Simulation summary

Task: estimate the RPBE//rev-vdW-DF2 result for the reaction Ir(cod)Cp(g) + 5/4 CH3CH2OH(g) → Ir(s) + 13/8 cod(g) + 5/4 CH3CHO(g) (cod: 1,5-cyclooctadiene) (remark: this method missed its lab check, putting depositions too far uphill).
Answer: reaction energy from total electronic energies -0.11 eV, reaction free energy at 200 °C with each gas at 1 bar -0.79 eV, reaction free energy at 300 °C with each gas at 1 bar -0.93 eV and reaction free energy at 400 °C with each gas at 1 bar -1.06 eV

Task: estimate the rev-vdW-DF2 result for the reaction 1/2 [RuCl2(CO)3]2(g) + 1/2 Si2H6(g) → Ru(s) + SiCl2(g) + 3 CO(g) + 3/2 H2(g) (remark: this method missed its lab check, putting depositions too far uphill).
Answer: reaction energy from total electronic energies 2.91 eV, reaction free energy at 200 °C with each gas at 1 bar -0.43 eV, reaction free energy at 300 °C with each gas at 1 bar -1.06 eV and reaction free energy at 400 °C with each gas at 1 bar -1.69 eV

Task: estimate the r2SCAN+rVV10//rev-vdW-DF2 result for the reaction Rh(acac)3(g) + 18 HCOOH(g) → Rh(s) + 33 CO(g) + 39/2 H2(g) + 9 H2O(g) (acac: acetylacetonate) (remark: this method missed its lab check, putting depositions too far uphill).
Answer: reaction energy from total electronic energies 42.13 eV, reaction free energy at 200 °C with each gas at 1 bar 7.23 eV, reaction free energy at 300 °C with each gas at 1 bar 1.21 eV and reaction free energy at 400 °C with each gas at 1 bar -4.82 eV

Q: What does r2SCAN+rVV10//rev-vdW-DF2 give for the reaction MoOF4(g) + 2 Al(CH3)3(g) → Mo(s) + 2 Al(CH3)F2(g) + CO(g) + 3 CH4(g) (remark: this method missed its lab check, putting depositions too far uphill)?
A: The reaction energy from total electronic energies is -4.09 eV, the reaction free energy at 200 °C with each gas at 1 bar is -5.76 eV, the reaction free energy at 300 °C with each gas at 1 bar is -6.10 eV and the reaction free energy at 400 °C with each gas at 1 bar is -6.43 eV.

Q: What does RPBE//rev-vdW-DF2 give for the reaction 2 NiCp2(g) + Si3H8(g) → Ni2Si(s) + 2 cyclo[CH(SiH3)CHCHCHCH](g) + 2 CpH(g) (remark: this method missed its lab check, putting depositions too far uphill)?
A: The reaction energy from total electronic energies is -3.31 eV, the reaction free energy at 200 °C with each gas at 1 bar is -3.75 eV, the reaction free energy at 300 °C with each gas at 1 bar is -3.87 eV and the reaction free energy at 400 °C with each gas at 1 bar is -3.97 eV.

Q: What does RPBE//rev-vdW-DF2 give for the reaction Ni(tmeda)Cl2(g) + 3 SiH2Cl2(g) → NiSi2(s) + tmeda(g) + SiCl2(g) + 6 HCl(g) (tmeda: tetramethylethylenediamine) (remark: this method missed its lab check, putting depositions too far uphill)?
A: The reaction energy from total electronic energies is 3.55 eV, the reaction free energy at 200 °C with each gas at 1 bar is 0.66 eV, the reaction free energy at 300 °C with each gas at 1 bar is 0.11 eV and the reaction free energy at 400 °C with each gas at 1 bar is -0.45 eV.

Q: What does r2SCAN+rVV10//rev-vdW-DF2 give for the reaction 3 Cu(P(CH3)3)Cp(g) + 4 Al(C2H5)3(g) → Cu3Al(s) + 3 AlCp(g) + 3 P(CH3)3(g) + 12 C2H4(g) + 6 H2(g) (remark: this method missed its lab check, putting depositions too far uphill)?
A: The reaction energy from total electronic energies is 13.06 eV, the reaction free energy at 200 °C with each gas at 1 bar is 0.80 eV, the reaction free energy at 300 °C with each gas at 1 bar is -1.35 eV and the reaction free energy at 400 °C with each gas at 1 bar is -3.48 eV.

Q: What does rev-vdW-DF2 give for the reaction Al(CH3CH(CH2)CH3)3(g) + Co(Me-amd)2(g) → CoAl(s) + CH3CH(CH3)CH3(g) + 2 CH3C(CH2)CH3(g) + 1/4 CH3CCH(g) + 13/4 CH3CN(g) + 3/4 HCN(g) + 15/4 H2(g) (Me-amd: N,N'-dimethylacetamidinate) (remark: this method missed its lab check, putting depositions too far uphill)?
A: The reaction energy from total electronic energies is 3.50 eV, the reaction free energy at 200 °C with each gas at 1 bar is -3.64 eV, the reaction free energy at 300 °C with each gas at 1 bar is -4.89 eV and the reaction free energy at 400 °C with each gas at 1 bar is -6.13 eV.